Calculated properties

* hexagonal GeO2, magnesium replacing germanium (MgGe), charge +2, spin 2, about C1 symmetry, nucleus: Ge with 4 O at 1.72 to 1.82 Å, 3.42 Å from the atom with the most spin: r2SCAN on HSE06 geometries (remark: a lower, rearranged state exists; the ground state is unsure; the isotropic part lacks core polarization) isotropic ⁷³Ge hyperfine coupling a 4.47 MHz, axial ⁷³Ge hyperfine coupling b (A∥ = a + 2b) 0.10 MHz
* Ge-I, gold at a substitutional site (AuGe), at the measured lattice, charge 0, spin 1/2, about Cs symmetry, nucleus: Ge with 3 Ge at 2.41 to 2.47 Å and 1 Au at 2.48 Å, 3.89 Å from the atom with the most spin: DD-PBE0 on HSE06 geometries (remark: sensitive to the k-mesh; rough, as it's sensitive to the k-mesh; the isotropic part lacks core polarization) isotropic ⁷³Ge hyperfine coupling a 2.37 MHz, axial ⁷³Ge hyperfine coupling b (A∥ = a + 2b) 0.28 MHz